First-principles data

Within r²SCAN+U, CsK2CeI6 [R3] is found to have a m(Ce) of 1.03 μ_B. Within r²SCAN+rVV10, LiBeInBr4 [P2_1/m] is found to have an atomic volume of 26.6 Å³ per atom.